Computed values

PbSe2 (I4/mcm) by HSE06 => calculated widest gap near the Fermi level 0.290 eV, calculated gap between filled and empty levels 0.290 eV
wolframite-type scandium orthotantalate, Mo substituting for Ta, on 1 of 4 sublattice sites by r²SCAN+SOC => calculated widest gap near the Fermi level 2.466 eV, calculated gap between filled and empty levels 0.475 eV
CsKAgSb (P2_1/m, monoclinic), neutral Ag-on-K antisite, supercell size: 32 atoms by HSE06 => calculated widest gap near the Fermi level 1.401 eV, calculated gap between filled and empty levels 1.401 eV
silver aluminum ditelluride (I-42d, tetragonal), Pb substituting for Ag, on 1 of 8 sublattice sites by HSE06 => calculated widest gap near the Fermi level 1.425 eV, calculated gap between filled and empty levels 0.000 eV [measured: undoped AgAlTe2 (chalcopyrite, I-42d): band gap = 2.27 eV (300 K)]